First-principles data

Calculations on In5Al2P4As3 (R3m) with GGA-PBEsol yield an average volume per atom of 25.0 Å^3/atom.
Calculations on SrMg4Ge3 (P4/mmm, no. 123) with PET-OMAD-S (machine-learned potential) yield an average volume per atom of 22.3 Å^3/atom.